{"formula": "ScPtGa", "sg": "#62", "xc": "PBEsol + Boltzmann transport", "remark": "the same calculation in r2SCAN missed its lab check", "phonon-limited electrical resistivity along a at 295 K [μΩ-cm]": 23.1, "b-axis phonon-limited resistivity at 295 K [μΩ-cm]": 27.0, "electron-phonon resistivity at 295 K along [001] [μΩ-cm]": 43.1, "average electrical resistivity over crystal directions at 295 K, phonon scattering only [μΩ-cm]": 29.0}